formula & space group & case & method & remark & result \\
\hline
LiCa2C3H & P4/mbm & (110) surface, outermost layer Li2H2, subsurface Ca, from the bulk band edges & r2SCAN & - & CBM depth below vacuum 0.64 eV \\
BrClGdH & P-3m1 & - & r2SCAN+rVV10 & - & relaxation strain of the exfoliated layer 0.0 %; interlayer distance in the bulk crystal 6.72 Å; shortest interlayer contact 3.67 Å \\
zinc-blende aluminum arsenide & F-43m & tantalum interstitial migration, net charge 0, unpaired electrons: 1 & r2SCAN & The search reached its limit of time before it had tried every likely hop, so a lower path is likelier than usual; If the spin changes on the way, to 3 unpaired electrons, the barrier in r2SCAN could be as low as 2.01 eV & barrier to long-range migration in three dimensions 2.17 eV \\
Ge3O8Sr2 & C2/m & (110) surface, outermost layer O, subsurface O and SrGe, from the bulk band edges & HSE06 & - & CBM depth below vacuum 2.62 eV \\
rock-salt PbTe & Fm-3m & Pb on Te's site & r2SCAN+rVV10 with HSE06 band edges & - & PL FWHM (300 K, electron capture, initial charge -1) 0.19 eV \\
SbAs3Se6 & P21/m & interstitial H & r2SCAN+rVV10 with HSE06 band edges & - & charge-state transition level (+1/−1) referenced to the VBM 0.71 eV; charge-state transition level (+1/−1) under the CBM 0.24 eV \\
Y3CuO6 (yttrium copper oxide) & P-1 & - & r2SCAN & - & theoretical energy band gap 1.13 eV \\
ordered Mg0.5Hg0.5Se & P-4m2 & magnesium-site lithium & r2SCAN+rVV10 with HSE06 band edges & - & charge-state transition level (+1/−1) referenced to the VBM 0.25 eV; charge-state transition level (+1/−1) under the CBM 1.26 eV \\
Mg6TiO8 (magnesium titanium oxide) & Fm-3m & hydrogen interstitial defect, optimal growth conditions for forming the defect & r2SCAN with HSE06 band edges & - & energy of formation for net charge +1 with the electron chemical potential at the VBM -2.31 eV; energy of formation for net charge 0 with the electron chemical potential at the VBM 2.29 eV; energy of formation for net charge -1 with the electron chemical potential at the VBM 8.23 eV \\
AgCdInS3 (silver cadmium indium sulfide) & Cm & hydrogen interstitial defect & HSE06 & - & charge-state transition level (+1/0) referenced to the VBM 1.23 eV; charge-state transition level (+1/0) under the CBM 0.02 eV \\
AsO5P & P212121 & neutral vacant oxygen site, Wyckoff 4a, (x, y, z) = (0.09, 0.82, 0.04), O-rich chemical potentials & r2SCAN & - & unrelaxed formation energy E_f 3.37 eV; change in net magnetic moment 0.0 μB \\
AsLaNNi2 & Cmcm & (112) surface, outermost layer Ni, subsurface As & r2SCAN & - & WF 3.55 eV \\